Simulation summary

DFT-r2SCAN gives mullite-type Bi2Ga2Al2O9 an isochoric specific heat at 298 K of 0.365 J/(g K).